DFT results

Q: What does DFT (r2SCAN) give for Lu5In5Te8Se2 [R-3m]?
A: The cell volume per atom is 32.0 Å^3/atom.

Experimentally, Li4RhH5 (orthorhombic, Cmcm) has a density of 2.895 g/cm³ (single crystal, X-ray density from unit cell, single-crystal X-ray diffraction).
Task: estimate the DFT (r2SCAN) result for Li4RhH5 [I4/m].
Answer: density ρ 2.84 g cm⁻³, formation energy ΔE_cp relative to the most competing phases 23 meV atom⁻¹, cohesive energy (E_coh) 2.80 eV per atom and DOS(E_F) 0.14 per eV per atom

Q: What does DFT (r2SCAN) give for CsAuAl2Te4 [C2/c] (temperature: 300)?
A: The four-phonon contribution to the total scattering rate of heat-carrying phonons at 300 K (BTE, r2SCAN) is 14.7 % and the cutoff MFP giving half of the total lattice thermal conductivity at 300 K by the BTE with the r2SCAN meta-GGA is 1.4 nm.

Task: estimate the perturbation theory (r2SCAN) result for Se5S [C2] (temperature: 600, bands: hse06, carriers: holes, doping: 19).
Answer: ε_∞ (AMSET input) 8.6

Task: estimate the DFT (r2SCAN) result for FeCo4Ni [P-6].
Answer: cell volume per atom 10.8 Å^3/atom

Task: estimate the DFT (r2SCAN) result for SnGeO2 [P4mm].
Answer: shear modulus 28 GPa and E 68 GPa

Task: estimate the r2SCAN+DMFT at 600 K with no U on the anions and a fixed double counting, paramagnetic, from the conductivity under 0.5 eV result for AcVO3 [I4/mcm] (double counting: fixed, bands: r2scan, kelvin: 600, wavelength: 5000) (remark: as a metal, which may be false).
Answer: ħω_p (DMFT, σ(ω) integrated from 0 to 0.5 eV) 2.37 eV

Task: estimate the a photodiode's simulation (drift-diffusion, with HSE06's gap and AMSET on r2SCAN's bands) result for PbSn7O16 [Cmmm].
Answer: photodiode cut-off frequency 9.96 GHz, bandwidth-efficiency product 9.96 GHz, saturation photocurrent density 652.1 A/cm² and quantum efficiency η at λ = 355 nm 100 %

Q: What does DFT (r2SCAN) give for FeIr [Pm-3m]?
A: The shear modulus is 96 GPa and the E is 255 GPa.

As measured, ZnO (wurtzite, P63mc) has a thermal conductivity of 60 W/(m K) (in the basal plane).
Q: What does hybrid DFT (HSE06) give for ZnO [F-43m] (temperature: 300)?
A: The κ_L along the highest-κ_L direction (BTE, HSE06, 300 K) is 59.64 W/(m K), the isotropic average of κ_l at 300 K in the absence of isotopic disorder (HSE06 Boltzmann transport calculation) is 66.91 W/(m K), the relative contribution of four-phonon processes to the scattering of heat-carrying modes at 300 K, from the Boltzmann transport equation with HSE06 is 11.5 %, the cutoff MFP giving half of the total lattice thermal conductivity at 300 K by the BTE with the HSE06 hybrid functional is 149.5 nm, the phonon thermal conductivity along a at 300 K from the BTE with HSE06 force constants is 59.64 W/(m K) and the lattice contribution to the thermal conductivity along b at 300 K (Boltzmann transport, HSE06 hybrid functional) is 59.64 W/(m K).

Q: What does linear response in r2SCAN give for Ti3Nb2C3N2 [R3m]?
A: The electron-phonon mass enhancement parameter λ is 0.16.

Task: estimate the DFT (r2SCAN) result for SrTh2GeNb2O12 [C2/c].
Answer: density ρ 6.92 g cm⁻³, formation energy ΔE_cp relative to the most competing phases 14 meV atom⁻¹ and cohesive energy (E_coh) 6.84 eV per atom